Calculated properties

| Compound | Case | Functional | Remark | Result |
|---|---|---|---|---|
| model SiOCH: methylated a-SiO₂, 2.8 Si-CH₃ nm⁻², 1.4 OH nm⁻² | reaction Si(nBu)(OH)3 → C4H11O3Si* + H* (by O-H scission, opening one of the surface's Si-O bonds; Si(nBu)(OH)3 = butyltrihydroxysilane), simulation cell cross-section 1.45 nm² | optB88-vdW//r2SCAN+rVV10 | r2SCAN+rVV10 missed its lab check on barriers; one patch of a glass that a learned potential made; the slab may have a lower form | activation energy from the adsorbed state 1.02 eV; transition-state level, with the zero of energy at the separated reactants -0.35 eV |
| F on O's site in amorphous InGaZnO4 | at an O site originally bonded to Ga at 1.84 Å, Ga at 1.88 Å, Zn at 2.03 Å | HISS | a learned potential made the glass; not checked against measurements; one site in one model | energy of reaction of ½F₂ with the oxygen vacancy of charge 0 to give a filled site of charge +1 (Fermi level at the bottom of the conduction band, negative if energetically favourable) -4.14 eV; energy of reaction of ½F₂ with the oxygen vacancy of charge +2 to give a filled site of charge +1 (Fermi level at the bottom of the conduction band, negative if energetically favourable) -5.00 eV |